Task: estimate the SevenNet-0 (machine-learned potential) result for ScGa2In3N6 in C2/m.
Answer: volume 12 Å³ per atom